Calculated properties

Within DLPNO-CCSD(T)/CBS//B3LYP-D4 plus ωB97M-V/SMD solvation, the aqueous cleavage of the Ga-P bond of Ga(OH)2(H2O)-PH2 (a cluster model of GaP) by acid hydrolysis with H3O⁺ (2 further explicit waters, etchant at 1 mol/L, hydrolysis) (remark: this method missed its lab check; a structure keeps a stray imaginary mode; includes the metal's uptake of water; the metal may hold too few waters) is found to have a Gibbs energy of the intermediate relative to the separated reactants (with the bond whole and no new group other than water on the metal, 25 °C) of -7.7 kJ/mol.